Computed values

| Crystal | Space group | Case | Method | Remark | Result |
|---|---|---|---|---|---|
| β-acetonitrile (C2H3N) | Cmc21 | +4.5% uniaxial strain along [010] | HSE06+D3 | - | calculated minimum vertical band gap 8.374 eV; elastic strain energy 0.385 meV atom⁻¹; longitudinal stress in uniaxial tension (+) or compression (−) 0.559 GPa |
| rock-salt mercury sulfide | - | - | DFT-LDA | - | electronic DOS in a window of about ±0.2 eV centered on the Fermi energy 0.457 states/eV per atom; average electron speed at the Fermi level 6.403 10⁵ m/s; Voigt–Reuss–Hill shear modulus 21.82 GPa; Hill-averaged Young's modulus 60.65 GPa; energy difference ΔE with respect to the P3221 phase 91.79 meV atom⁻¹; Poisson's ratio (Hill) 0.390 |
| Ge1 Ir4 Si1 | Pmn2_1, No. 31 | lattice fixed to that of Co4SiGe | r2SCAN+rVV10 | - | calculated bandgap 0.00 eV |
| C4 Cl4 S3 | P-1, No. 2 | P = 1 GPa | rev-vdW-DF2 | - | calculated minimum vertical band gap 1.899 eV |
| Ge1 La1 Ru2 Si1 | I4mm, No. 107 | - | DFT-LDA | - | calculated bandgap 0.00 eV |
| Ag6 In1 Mg5 | Immm, No. 71 | - | PET-MAD-S 1.6 (machine-learned potential) | - | volume per atom 18.2 Å³ per atom |
| calcium fluorosilicate | R-3, No. 148 | - | DFT (r2SCAN) | - | median energy of optical transitions 18.25 eV |
| RhTeBr | P3m1 | - | DFT-LDA | - | elastic stiffness constant C33 27.39 GPa; elastic stiffness constant C44 12.77 GPa; Poisson's ratio (Hill) 0.292 |
| K5 Na1 P2 | P3m1, No. 156 | - | DFT (r2SCAN) | doubtful | harmonic mean of the directional hole effective masses 1.831 m_e |
| Cd4AgAl3 | P4/mmm | - | hybrid DFT (HSE06) | - | electronic DOS in a window of about ±0.2 eV centered on the Fermi energy 0.306 states/eV per atom |
| Se5 Te1 Ti2 Zr1 | P3m1, No. 156 | - | rMS-RPBEl | doubtful: it includes the strain energy of another functional's geometry | formation enthalpy -1.09 eV per atom |
| As1 B4 P3 | Amm2, No. 38 | - | GFN1-xTB (tight binding) | - | volume per atom 12.3 Å³ per atom |
| Co2 La2 Pb1 | R-3m, No. 166 | - | PBEsol+DMFT | - | calculated bandgap 0.00 eV |
| Al8 Co1 Pt3 Ru4 | I4/mmm, No. 139 | - | DFT (r2SCAN) | - | volume per atom 13.3 Å³ per atom |
| C6H8N2O2 | P21/c | at 1.5 GPa | HSE12s | - | calculated minimum vertical band gap 3.285 eV |
| Bi4 Ga7 P2 Sb1 | R3m, No. 160 | - | r2SCAN+SOC | - | electronic DOS in a window of about ±0.4 eV centered on the Fermi energy 0.098 states/eV per atom |
| Lu2 Ni2 Zn1 | Immm, No. 71 | - | HISS | - | calculated bandgap 0.00 eV |
| C1 Hf4 O1 | Cmmm, No. 65 | - | DFT-LDA | doubtful: it includes the strain energy of another functional's geometry | formation enthalpy -1.37 eV per atom |
| Zr3TiSe8 | Cmmm | +3% uniaxial strain along [010] | DFT (PBEsol) | - | volume per atom 25.5 Å³ per atom |
| Cu1 F6 La1 | R-3m, No. 166 | lattice fixed to that of AcCuF6 | hybrid DFT (HSE06) | - | calculated bandgap 3.33 eV |
| Mn4 Nb5 Rh1 | P4/mmm, No. 123 | - | DFT-LDA | - | electronic DOS in a window of about ±0.2 eV centered on the Fermi energy 0.717 states/eV per atom |
| Ga1 Lu1 O3 | Pm-3m, No. 221 | - | vdW-DF-C09 | - | formation enthalpy -2.66 eV per atom |
| Cu2 Ge1 Se2 Te1 | Imm2, No. 44 | - | hybrid DFT (HSE06) | doubtful | calculated minimum vertical band gap 0.605 eV |
| Ca3 Po4 Sr1 | Pm-3m, No. 221 | - | DFT (r2SCAN) | - | volume per atom 36.4 Å³ per atom |